We ran r²SCAN on KCu₄As₂ (R3̄m) and found that its formation energy from the elements is -0.23 eV/atom.
When Ti2SiN (P63/mmc) is calculated with r²SCAN, the formation energy from the elements is -1.31 eV/atom.
When IrGa2 (Cmcm) is calculated with r²SCAN, the formation energy from the elements is -0.50 eV/atom.
We ran r²SCAN on InGaAsP (R3m) and found that its formation energy from the elements is -0.41 eV/atom.
When MnTi2O5 (Cmcm) is calculated with r2SCAN+U, the formation energy from the elements is -3.00 eV/atom.
When Ti2NbAl5 (P4/mbm) is calculated with r²SCAN, the formation energy from the elements is -0.45 eV/atom.
We ran r2SCAN+rVV10 on arsenopyrite-type RuSbS and found that its formation energy from the elements is -0.55 eV/atom.
We ran r²SCAN on Cu3Ga (P63/mmc) and found that its formation energy from the elements is -0.10 eV/atom.